Simulation summary

PET-OMAD-S (machine-learned potential) gives TiMoCN in P31m (remark: without LO-TO splitting) a highest zone-center phonon frequency of 770 cm-1. hybrid DFT (HSE06) predicts that Cd4MgZnSe5Te in Cm has a calculated band gap of 1.65 eV. DFT (r2SCAN) predicts that ordered MgSe0.75Te0.25 in R3m has a density of 3.418 g/cm³, a mean distance to the nearest neighbour of 2.598 Å, a lattice constant a of 4.293 Å, a lattice constant c of 42.16 Å and a mean distance from the Mg site to its 4 nearest neighbours of 2.634 Å. r2SCAN+SOC predicts that manganese disilicide in P4/mmm has a net magnetic moment of 0.26 μB/atom. GAM predicts that Ba2Sr2P2O in I4/mmm has a formation energy of -1.12 eV/atom. hybrid DFT (HSE06) gives SiGeO4 in P1 (+1% biaxial strain in the (100) plane, other dimensions held) a calculated band gap of 6.38 eV. r2SCAN+rVV10 gives Tl3SCl in C2/m a mean electron effective mass of 0.39 m_e. WC predicts that Pb2TeCl2 in P-3m1 has a mean electron effective mass of 0.28 m_e.